gaseous TaH5, name: tantalum pentahydride; binary-encounter-Bethe (BEB) theory on G0W0 levels//ωB97X-D3(BJ) (remark: not checked against measurements); total ionisation cross section σ_ion for 12 eV electrons 0.230 Å²; total ionisation cross section σ_ion for 15 eV electrons 1.70 Å²; total ionisation cross section σ_ion for 20 eV electrons 3.93 Å²; total ionisation cross section σ_ion for 30 eV electrons 6.35 Å²; total ionisation cross section σ_ion for 50 eV electrons 7.71 Å²; total ionisation cross section σ_ion for 70 eV electrons 7.78 Å²
gaseous CF3CH=CF2, name: 1,1,3,3,3-pentafluoropropene; binary-encounter-Bethe (BEB) theory on G0W0 levels//ωB97X-D3(BJ) (remark: not checked against measurements); total ionisation cross section σ_ion for 12 eV electrons 0.0495 Å²; total ionisation cross section σ_ion for 15 eV electrons 0.286 Å²; total ionisation cross section σ_ion for 20 eV electrons 1.44 Å²; total ionisation cross section σ_ion for 30 eV electrons 4.64 Å²; total ionisation cross section σ_ion for 50 eV electrons 8.34 Å²; total ionisation cross section σ_ion for 70 eV electrons 9.93 Å²
gaseous BCl, name: boron monochloride; binary-encounter-Bethe (BEB) theory on G0W0 levels//ωB97X-D3(BJ) (remark: not checked against measurements); total ionisation cross section σ_ion for 12 eV electrons 0.262 Å²; total ionisation cross section σ_ion for 15 eV electrons 0.817 Å²; total ionisation cross section σ_ion for 20 eV electrons 2.08 Å²; total ionisation cross section σ_ion for 30 eV electrons 3.77 Å²; total ionisation cross section σ_ion for 50 eV electrons 5.04 Å²; total ionisation cross section σ_ion for 70 eV electrons 5.21 Å²
gaseous SbF4, name: antimony tetrafluoride; binary-encounter-Bethe (BEB) theory on G0W0 levels//ωB97X-D3(BJ) (remark: not checked against measurements); total ionisation cross section σ_ion for 12 eV electrons 0.0116 Å²; total ionisation cross section σ_ion for 15 eV electrons 0.108 Å²; total ionisation cross section σ_ion for 20 eV electrons 1.23 Å²; total ionisation cross section σ_ion for 30 eV electrons 3.74 Å²; total ionisation cross section σ_ion for 50 eV electrons 6.43 Å²; total ionisation cross section σ_ion for 70 eV electrons 7.55 Å²